compound, system, theory, Fermi-referenced Rh 3d5/2 XPS binding energy calibrated to a single measured peak [eV], Rh 3d5/2 chemical shift referenced to the substrate's own Rh 3d5/2 line [eV]
pristine rhodium (111) substrate, "surface Rh atom (bonded to 9 Rh, and to O of the adsorbate; 0.1 Å above the adsorbate-free surface's top heavy atom) beside intact adsorbed SO2, surface concentration Γ = 1.01 nm⁻²", RPBE ΔSCF on r2SCAN+rVV10 geometries, 307.05, -0.17